DFT results

- Zr2MoGe2 [P4/mbm, no. 127], (100) slab, thickness t = 10.2 Å: HISS+SOC (remark: doubtful: it includes the strain energy of another functional's geometry) γ_surf 2.66 J/m^2
- Tl2TeCl2Br4 [C2/m, no. 12], (001) slab, thickness t = 12.1 Å: PET-MAD-S 1.6 (machine-learned potential) γ_surf 0.07 J/m^2
- Hf2ZrRhAu2Al3 [Amm2, no. 38], (010) slab, thickness t = 5.8 Å: optB88-vdW (remark: doubtful: it includes the strain energy of another functional's geometry) γ_surf 2.10 J/m^2
- Y3Pt2Ni [P4/mmm], (101) surface, 13.0 Å film: optB86b-vdW (remark: doubtful: it includes the strain energy of another functional's geometry) γ_surf 1.64 J/m^2
- Ba2Se3 [P-1], (010) surface, 19.6 Å film: r2SCAN+SOC (remark: doubtful: it includes the strain energy of another functional's geometry) γ_surf 0.46 J/m^2
- Ba2AuP [R-3m], (11-20) surface, 13.9 Å film: MACE-MPA-0 (machine-learned potential) γ_surf 0.53 J/m^2
- lanthanum fluoride sulfide (LaSF) [P-6m2, no. 187], (11-20) slab, thickness t = 12.3 Å: vdW-DF-cx (remark: doubtful: it includes the strain energy of another functional's geometry) γ_surf 1.04 J/m^2
- Hf2CN [I41/amd, no. 141], (001) slab, thickness t = 9.1 Å: HSE06 hybrid DFT (remark: doubtful: it includes the strain energy of another functional's geometry) γ_surf 1.69 J/m^2
- purple plague (AuAl2) [Fm-3m], (311) surface, 16.3 Å film: PET-OMat-S (machine-learned potential) γ_surf 1.29 J/m^2
- Pt8Al [I4/mmm], (100) surface, 16.5 Å film: HSEsol (remark: doubtful: it includes the strain energy of another functional's geometry) γ_surf 2.48 J/m^2
- Ti4CrAlC2 [P-6m2], (11-20) surface, 6.0 Å film: MACE-MPA-0 (machine-learned potential) γ_surf 2.09 J/m^2
- SrTiIr [P4/nmm, no. 129], (100) slab, thickness t = 10.7 Å: DFT-LDA (remark: doubtful: it includes the strain energy of another functional's geometry) γ_surf 1.49 J/m^2